First-principles data

ωB97M-V//ωB97X-D3(BJ) predicts that the gas-phase dissociative ionization e⁻ + SiCl2(NMe2)2 → SiCl2(NMe2) + NMe2⁺ + 2 e⁻ (remark: not checked against measurements; a ground state's spin is unsure; the ion is taken intact, though it has a lower isomer) has a thermodynamic energy threshold E$_{thr}$ at 0 K of 13.06 eV.
PBE0-D3(BJ)//ωB97X-D3(BJ) gives the gas-phase reaction e + Mo(N$_{2}$) → N$_{2}$⁺ + Mo + 2e (remark: not checked against measurements) a thermodynamic energy threshold E$_{thr}$ at 0 K of 15.75 eV.
r2SCAN-D4//ωB97X-D3(BJ) gives the gas-phase ion-pair formation e⁻ + RhOI → RhO⁺ + I⁻ + e⁻ (remark: not checked against measurements) a thermodynamic energy threshold E$_{thr}$ at 0 K of 8.35 eV.
B2GP-PLYP-D3(BJ)//ωB97X-D3(BJ) gives the gas-phase dissociative ionization e⁻ + Hf(OiPr)3 → Hf(OiPr)2⁺ + OiPr + 2 e⁻ (remark: not checked against measurements) a thermodynamic energy threshold E$_{thr}$ at 0 K of 10.93 eV.
r2SCAN-D4//ωB97X-D3(BJ) predicts that the TaF$_{2}$Cl$_{2}$⁺ + Cl + 2e⁻ channel in electron ionization of gaseous TaF$_{2}$Cl$_{3}$ (remark: not checked against measurements) has a thermodynamic energy threshold E$_{thr}$ at 0 K of 11.41 eV.
B2GP-PLYP-D3(BJ)//ωB97X-D3(BJ) gives the gas-phase dissociative ionization e⁻ + Ti(OMe)4(OH2) → Ti(OMe)3(OH2)⁺ + OCH3 + 2 e⁻ (remark: not checked against measurements) a thermodynamic energy threshold E$_{thr}$ at 0 K of 9.13 eV.
ωB97M-V//ωB97X-D3(BJ) gives the gas-phase ion-pair formation e⁻ + Ir(allyl)(CO)3 → Ir(CO)3⁻ + allyl⁺ + e⁻ (remark: not checked against measurements) a thermodynamic energy threshold E$_{thr}$ at 0 K of 8.48 eV.
r2SCAN-D4//ωB97X-D3(BJ) gives the reaction Co(CO)$_{3}$(g) + e⁻ → Co(CO)$_{2}$⁺(g) + CO(g) + 2e⁻ (remark: not checked against measurements) a thermodynamic energy threshold E$_{thr}$ at 0 K of 9.08 eV.
B2GP-PLYP-D3(BJ)//ωB97X-D3(BJ) predicts that dissociative electron attachment to gas-phase ZrF$_{3}$Cl yielding ZrF$_{2}$Cl⁻ + F (remark: not checked against measurements) has a thermodynamic energy threshold E$_{thr}$ at 0 K of 5.50 eV.
PBE0-D3(BJ)//ωB97X-D3(BJ) gives the gas-phase dissociative electron attachment e⁻ + AsH2(NEt2) → AsH2⁻ + NEt2 (remark: not checked against measurements) a thermodynamic energy threshold E$_{thr}$ at 0 K of 0.94 eV.
CCSD(T)//ωB97X-D3(BJ) gives the formation of the TaBr$_{2}$⁺/O⁻ ion pair in electron collisions with free TaOBr$_{2}$ molecules (remark: not checked against measurements) a thermodynamic energy threshold E$_{thr}$ at 0 K of 14.42 eV.
B2GP-PLYP-D3(BJ)//ωB97X-D3(BJ) predicts that the gas-phase dissociative electron attachment e⁻ + MgI(NH2) → MgI + NH2⁻ (remark: not checked against measurements) has a thermodynamic energy threshold E$_{thr}$ at 0 K of 2.80 eV.
PBE0-D3(BJ)//ωB97X-D3(BJ) predicts that the gas-phase ion-pair formation e⁻ + PbOF2 → PbOF⁺ + F⁻ + e⁻ (remark: not checked against measurements; a ground state's spin is unsure) has a thermodynamic energy threshold E$_{thr}$ at 0 K of 8.74 eV.
PBE0-D3(BJ)//ωB97X-D3(BJ) gives the gas-phase dissociative ionization e⁻ + GaMe(nPr) → GaMe⁺ + nPr + 2 e⁻ (remark: not checked against measurements) a thermodynamic energy threshold E$_{thr}$ at 0 K of 8.97 eV.
PBE0-D3(BJ)//ωB97X-D3(BJ) predicts that the gas-phase dissociative electron attachment e⁻ + AlH(NiPr2) → AlH + NiPr2⁻ (remark: not checked against measurements) has a thermodynamic energy threshold E$_{thr}$ at 0 K of 1.83 eV.
ωB97M-V//ωB97X-D3(BJ) gives the reaction NiOF(g) + e⁻ → NiO(g) + F⁻(g) (remark: not checked against measurements; the double hybrid and the other functionals disagree) a thermodynamic energy threshold E$_{thr}$ at 0 K of 1.17 eV.
CCSD(T)//ωB97X-D3(BJ) predicts that the gas-phase dissociative ionization e⁻ + BCl(OMe) → B(OMe)⁺ + Cl + 2 e⁻ (remark: not checked against measurements) has a thermodynamic energy threshold E$_{thr}$ at 0 K of 12.07 eV.
B2GP-PLYP-D3(BJ)//ωB97X-D3(BJ) gives the gas-phase dissociative electron attachment e⁻ + GaMeCl2 → GaMeCl⁻ + Cl (remark: not checked against measurements) a thermodynamic energy threshold E$_{thr}$ at 0 K of 2.53 eV.
B2GP-PLYP-D3(BJ)//ωB97X-D3(BJ) predicts that the gas-phase dissociative electron attachment e⁻ + Ir(MeCp)(chd) → Ir(chd) + MeCp⁻ (chd: 1,3-cyclohexadiene) (remark: not checked against measurements) has a thermodynamic energy threshold E$_{thr}$ at 0 K of 4.07 eV.
ωB97M-V//ωB97X-D3(BJ) predicts that the gas-phase dissociative electron attachment e⁻ + OsMe → Os + CH3⁻ (remark: not checked against measurements) has a thermodynamic energy threshold E$_{thr}$ at 0 K of 2.37 eV.
CCSD(T)//ωB97X-D3(BJ) gives the gas-phase dissociative ionization e⁻ + GaEt2Cl → GaEtCl⁺ + C2H5 + 2 e⁻ (remark: not checked against measurements) a thermodynamic energy threshold E$_{thr}$ at 0 K of 9.90 eV.
B2GP-PLYP-D3(BJ)//ωB97X-D3(BJ) predicts that dissociative electron attachment to gas-phase Si$_{2}$H$_{5}$Cl yielding SiH$_{3}$SiHCl⁻ + H (parent molecule: chlorodisilane) (remark: not checked against measurements) has a thermodynamic energy threshold E$_{thr}$ at 0 K of 1.63 eV.
ωB97M-V//ωB97X-D3(BJ) gives the gas-phase ion-pair formation e⁻ + PFBr → PBr⁺ + F⁻ + e⁻ (remark: not checked against measurements) a thermodynamic energy threshold E$_{thr}$ at 0 K of 10.40 eV.
ωB97M-V//ωB97X-D3(BJ) predicts that the gas-phase dissociative ionization e⁻ + GeCl2(OtBu) → GeCl2 + OtBu⁺ (rearranged) + 2 e⁻ (remark: not checked against measurements) has a thermodynamic energy threshold E$_{thr}$ at 0 K of 7.53 eV.